First-principles data

| compound | space group | case | method | remark | result |
|---|---|---|---|---|---|
| Zr<sub>2</sub>PdSb<sub>3</sub> | P-4m2, no. 115 | neutral Zr antisite on the Sb site (Zr<sub>Sb</sub>) (5-fold site), calculated in a cell of 24 atoms | DFT-LDA | - | mean density of states in a window of roughly ±0.4 eV centred on E<sub>F</sub> 0.655 states/eV per atom |
| Ta<sub>2</sub>W<sub>3</sub>Mo<sub>2</sub> | C2/m, no. 12 | - | r2SCAN meta-GGA | - | cell parameter a 9.585 Å; cell parameter along the b axis 4.512 Å; lattice parameter c 5.311 Å |
| MgHfNi2Bi2 | I-42d | (110) surface, 4.4 Å film | HSE06 hybrid DFT | - | calculated bandgap energy 0.50 eV |
| NbRh3 | Pm-3m | (311) surface, 5.8 Å film | DFT (PBEsol) | - | E<sub>surf</sub> 3.11 J m-2 |
| MnFe2Ni | I4/mmm | neutral Ni vacancy, 36-atom cell, from the pure elements | PET-OMat-S (machine-learned potential) | - | formation energy E<sub>f</sub> 2.03 eV |
| ZrSnGeSiO8 | P1 | - | HSE06@PBE | - | calculated bandgap energy 5.02 eV |
| D019 Ti3In | P63/mmc | Pb substituting for Ti, 1 in 18 | v2-sregTM | doubtful: the average over energy may be far from the value at the Fermi level itself, and can even change the other way | mean density of states in a window of roughly ±0.4 eV centred on E<sub>F</sub> 1.200 states/eV per atom |
| W2Mo2STe7 | P3m1 | Sn substituting for W (next to 6 Te), 1 in 6 | optPBE-vdW | doubtful: it includes the strain energy of another functional's geometry | ΔE<sub>sub</sub> 2.70 eV |
| SrV<sub>2</sub>P<sub>4</sub>O<sub>14</sub> | P-1, no. 2 | Cl substituting for O (Cl<sub>O</sub>) (site 5 of 7), 1 in every 28 substituted | PBE0 | doubtful | calculated width of the largest electronic gap close to E<sub>F</sub> 2.179 eV |
| La<sub>2</sub>Y<sub>2</sub>Zn<sub>3</sub>Ga | R3m, no. 160 | - | r²SCAN+SOC | - | mean density of states in a window of roughly ±0.4 eV centred on E<sub>F</sub> 0.841 states/eV per atom |
| ordered Hf<sub>0.5</sub>Zr<sub>0.5</sub>S<sub>2</sub> | C2/c, no. 15 | 2D sheet, 2 layers thick | HISS+SOC | - | ionization potential (IP) 7.39 eV |
| Ta4FeZn | P4/mcc | (101) surface, 7.8 Å film | HSE12 | doubtful: it includes the strain energy of another functional's geometry | E<sub>surf</sub> 2.73 J m-2 |
| (100)-oriented ordered Ba<sub>1.5</sub>Sr<sub>1.5</sub>Mg surface | Immm, no. 71 | film thickness 8.9 Å | r2SCAN meta-GGA | - | E<sub>surf</sub> 0.38 J m-2 |
| Ca2PtAu | Amm2 | (010) surface, 5.8 Å film | DFT (PBEsol) | - | E<sub>surf</sub> 1.01 J m-2 |
| Mg<sub>3</sub>Zn<sub>4</sub>O<sub>7</sub> | R3, no. 146 | - | HSE06 hybrid DFT | - | calculated width of the largest electronic gap close to E<sub>F</sub> 3.484 eV; calculated highest occupied to lowest unoccupied eigenvalue gap 3.484 eV |
| (010)-oriented Pd<sub>2</sub>Cu<sub>3</sub>Ga<sub>8</sub> surface | Cmmm, no. 65 | film thickness 18.4 Å | DFT (PBEsol) | - | calculated bandgap energy 0.00 eV |
| ordered PdTe<sub>1.25</sub>S<sub>0.75</sub> | P3m1, no. 156 | neutral Te antisite on the S site (Te<sub>S</sub>) (site 3 of 3), 36 atoms per supercell, pure elements as reference | HSE06 hybrid DFT | doubtful: it includes the strain energy of another functional's geometry | formation energy E<sub>f</sub> -0.74 eV |
| Ba<sub>3</sub>SrIr<sub>2</sub>O<sub>9</sub> | P-3m1, no. 164 | - | DFT (PBEsol) | - | mean density of states in a window of roughly ±0.4 eV centred on E<sub>F</sub> 0.479 states/eV per atom; electron spin polarization in an energy window around E<sub>F</sub> -2.74 %; maximum atom-resolved spin moment 1.051 μB |
| NiCu3 | Pmmn | (001) surface, 8.6 Å film | BEEF-vdW | doubtful: it includes the strain energy of another functional's geometry | E<sub>surf</sub> 1.44 J m-2 |
| (110)-oriented NiCuAl<sub>2</sub> surface | Fm-3m, no. 225 | film thickness 4.1 Å | HISS | - | calculated bandgap energy 0.00 eV |
| (100)-oriented Mn<sub>2</sub>Fe<sub>5</sub>Co surface | I4mm, no. 107 | film thickness 3.9 Å | HSE06 hybrid DFT | - | mean density of states in a window of roughly ±0.2 eV centred on E<sub>F</sub> 0.268 states/eV per atom; electron spin polarization in an energy window around E<sub>F</sub> -8.65 %; maximum atom-resolved spin moment 4.082 μB |
| Rb3KNa2Bi2 | P3m1 | neutral K-on-Rb antisite (next to 4 Bi, 3 Na and 4 Rb), 32-atom cell, from the pure elements | PET-OMat-S (machine-learned potential) | - | formation energy E<sub>f</sub> -0.05 eV |
| (010)-oriented ordered Cd<sub>0.8</sub>Hg<sub>0.2</sub>Se<sub>0.4</sub>Te<sub>0.6</sub> surface | R3m, no. 160 | film thickness 6.7 Å | HSE06 hybrid DFT | - | E<sub>surf</sub> 0.24 J m-2 |
| Pt<sub>3</sub>TeS<sub>4</sub>Se | - | neutral S vacancy (V<sub>S</sub>) (site 2 of 2) in a sheet, calculated in a cell of 36 atoms | HISS | doubtful | conduction band minimum below the vacuum level 4.17 eV |